First-principles data

ZrSSe/ZrSe2 heterobilayer (ZrSSe on top, ordered S-Zr-Se from the bottom) under interlayer sliding from AbC AcB to AbC BaC stacking, registry given bottom first, anions in caps, strained to a shared lattice constant a by rev-vdW-DF2 (remark: not checked against measurements; sensitive to the choice of valence shells) => interlayer binding energy (in AbC BaC stacking) 18.25 meV/Å², sliding barrier (out of AbC BaC stacking) 12.53 meV per unit cell, sliding barrier per area (out of AbC BaC stacking) 1.035 meV/Å², sliding barrier (out of AbC AcB stacking) 11.95 meV per unit cell, peak interlayer shear stress (out of AbC BaC stacking) 236 MPa
6-layer stack of BN in Ab Ca Ab Ca Ab Bc stacking, anion positions in capital letters, lowest atomic plane first by optB86b-vdW (remark: not checked against measurements; this method probably binds layers somewhat too strongly) => interlayer binding energy (per interface) 25.67 meV/Å²
4-layer GaS with AbbA CaaC AccA CbbC stacking, anion positions in capital letters, lowest atomic plane first by DFT (LDA) (remark: not checked against measurements; the LDA lacks long-range dispersion) => interlayer binding energy (per interface) 8.46 meV/Å²
parallel CdCl2-on-SnSe2 bilayer undergoing a sliding-induced stacking transition from AbC AbC to AbC BcA, registry given bottom first, anions in caps, strained to a shared lattice constant a by rev-vdW-DF2 (remark: not checked against measurements; sensitive to the choice of valence shells) => interlayer binding energy (in AbC AbC stacking) 13.47 meV/Å², sliding barrier (out of AbC AbC stacking) 15.14 meV per unit cell, sliding barrier per area (out of AbC AbC stacking) 1.188 meV/Å², sliding barrier (out of AbC BcA stacking) 10.92 meV per unit cell, peak interlayer shear stress (out of AbC AbC stacking) 256 MPa
antiparallel bilayer of MoGe2N4 sliding from AbBcBbA BaAcAaB to AbBcBbA CbBaBbC stacking, anion positions in capital letters, lowest atomic plane first by DFT (LDA) (remark: not checked against measurements; the LDA lacks long-range dispersion) => interlayer binding energy (in AbBcBbA BaAcAaB stacking) 13.15 meV/Å²
MgBr2 bilayer with antiparallel layers shifting laterally from AbC AcB to AbC BaC stacking order, anion positions in capital letters, lowest atomic plane first by optB86b-vdW (remark: not checked against measurements; sensitive to the choice of valence shells) => interlayer binding energy 15.81 meV/Å², sliding barrier 11.17 meV per unit cell, sliding barrier per area 0.881 meV/Å², peak interlayer shear stress 201 MPa
a 6-layer stack of WS2 in AbA CaC AbA BcB AbA BcB stacking, sites lettered from the bottom, anions in capitals by optB86b-vdW (remark: not checked against measurements; this method probably binds layers somewhat too strongly) => interlayer binding energy (per interface) 25.13 meV/Å²
monolayer PtS2 on a polar monolayer of α-In2Se3-type Ga2Te3, 2×2 on √3×√3 cells, rotated by 30°, the polar layer strained to fit, the polar layer's dipole away from PtS2, which lies on its sixfold side by optB86b-vdW (remark: not checked against measurements; rough, as the gap is nearly or fully closed; sensitive to the choice of valence shells) => interlayer binding energy 18.22 meV/Å², interlayer spacing between the facing atomic planes 3.310 Å